Compound & Symmetry & Theory & Remark & Result \\
\hline
orthorhombic InAsSe3 & Cmc21 & HSE06 + SOC & - & σ/τ (undoped, 600 K) 8.3e-05 ×10¹⁸ per Ω m s; σ/τ (undoped, 900 K) 0.0072 ×10¹⁸ per Ω m s \\
hexagonal SrBi2O6 & P63/mcm & r2SCAN + SOC & - & intrinsic electrical conductivity in the a direction divided by the relaxation time at 900 K 0.00028 ×10¹⁸ per Ω m s; intrinsic c-axis conductivity per unit relaxation time (σ_c/τ) at T = 900 K 0.00031 ×10¹⁸ per Ω m s \\
monoclinic LaBiO4 & C2/c & r2SCAN + SOC & The undoped crystal's own electrons and holes change the coefficient by 10 μV/K or more up to 10¹⁸ per cm³ at 900 K, and the second set's often at heavier doping and lower temperature too. Those values hang on the gap, and on giving electrons and holes the same relaxation time. r2SCAN usually makes a gap too narrow. HSE06 gives these bands a gap of 2.49 eV & σ/τ (undoped, 900 K) 0.0015 ×10¹⁸ per Ω m s \\
rhombohedral Bi2Sn3Se6 & R-3m & r2SCAN + SOC & The undoped crystal's own electrons and holes change the coefficient by 10 μV/K or more up to 10¹⁹ per cm³ at 300 K, up to 10²⁰ at 600 K and up to 10²⁰ at 900 K, and the second set's often at heavier doping and lower temperature too. Those values hang on the overlap, and on giving electrons and holes the same relaxation time. r2SCAN can close a real gap. HSE06 gives these bands a gap of 0.06 eV & σ/τ (undoped, 300 K) 2.4 ×10¹⁸ per Ω m s; σ/τ (undoped, 600 K) 5.9 ×10¹⁸ per Ω m s; σ/τ (undoped, 900 K) 9.3 ×10¹⁸ per Ω m s \\
rhombohedral titanium disulfide (TiS2) & R-3m & HSE06 + SOC & - & σ/τ (undoped, 300 K) 3.1e-05 ×10¹⁸ per Ω m s; σ/τ (undoped, 600 K) 0.035 ×10¹⁸ per Ω m s; σ/τ (undoped, 900 K) 0.47 ×10¹⁸ per Ω m s \\
tetragonal CaIr2Ge2 & I4/mmm & r2SCAN + SOC & The undoped crystal's own electrons and holes change the coefficient by 10 μV/K or more up to 10²¹ per cm³ at 300 K, up to 10²¹ at 600 K and up to 10²¹ at 900 K, and the second set's often at heavier doping and lower temperature too. Those values, of which some even have their sign reversed, hang on the overlap, and on giving electrons and holes the same relaxation time & σ/τ (undoped, 300 K) 360 ×10¹⁸ per Ω m s; σ/τ (undoped, 600 K) 360 ×10¹⁸ per Ω m s; σ/τ (undoped, 900 K) 360 ×10¹⁸ per Ω m s \\
rhombohedral ordered Sr0.5Ca0.5Te0.5Se0.5 & R3m & r2SCAN + SOC & - & intrinsic electrical conductivity in the a direction divided by the relaxation time at 900 K 9.8e-05 ×10¹⁸ per Ω m s; intrinsic c-axis conductivity per unit relaxation time (σ_c/τ) at T = 900 K 7.7e-05 ×10¹⁸ per Ω m s \\
orthorhombic Ca3In2P4 & Pnnm & HSE06 + SOC & - & σ/τ (undoped, 900 K) 0.00058 ×10¹⁸ per Ω m s \\
tetragonal bismuth oxyselenide (Bi2O2Se) & I4/mmm & HSE06 + SOC & - & intrinsic electrical conductivity in the a direction divided by the relaxation time at 600 K 0.0047 ×10¹⁸ per Ω m s; intrinsic electrical conductivity in the a direction divided by the relaxation time at 900 K 0.12 ×10¹⁸ per Ω m s; intrinsic c-axis conductivity per unit relaxation time (σ_c/τ) at T = 600 K 0.00099 ×10¹⁸ per Ω m s; intrinsic c-axis conductivity per unit relaxation time (σ_c/τ) at T = 900 K 0.024 ×10¹⁸ per Ω m s \\
BaSn3Te4 & Cmmm & r2SCAN + SOC & The undoped crystal's own electrons and holes change the coefficient by 10 μV/K or more up to 10¹⁸ per cm³ at 600 K and up to 10¹⁹ at 900 K, and the second set's often at heavier doping and lower temperature too. Those values, of which some even have their sign reversed, hang on the gap, and on giving electrons and holes the same relaxation time. r2SCAN usually makes a gap too narrow. HSE06 gives these bands a gap of 0.41 eV & σ/τ (undoped, 300 K) 0.0046 ×10¹⁸ per Ω m s; σ/τ (undoped, 600 K) 0.16 ×10¹⁸ per Ω m s; σ/τ (undoped, 900 K) 0.86 ×10¹⁸ per Ω m s \\
tetragonal SmAlGe & I41md & HSE & - & intrinsic electrical conductivity in the a direction divided by the relaxation time at 300 K 35 ×10¹⁸ per Ω m s; intrinsic electrical conductivity in the a direction divided by the relaxation time at 600 K 48 ×10¹⁸ per Ω m s; intrinsic electrical conductivity in the a direction divided by the relaxation time at 900 K 65 ×10¹⁸ per Ω m s; intrinsic c-axis conductivity per unit relaxation time (σ_c/τ) at T = 300 K 16 ×10¹⁸ per Ω m s; intrinsic c-axis conductivity per unit relaxation time (σ_c/τ) at T = 600 K 23 ×10¹⁸ per Ω m s; intrinsic c-axis conductivity per unit relaxation time (σ_c/τ) at T = 900 K 36 ×10¹⁸ per Ω m s \\
monoclinic BaAs2 & Pc & HSE06 + SOC & - & σ/τ (undoped, 600 K) 0.0026 ×10¹⁸ per Ω m s; σ/τ (undoped, 900 K) 0.061 ×10¹⁸ per Ω m s \\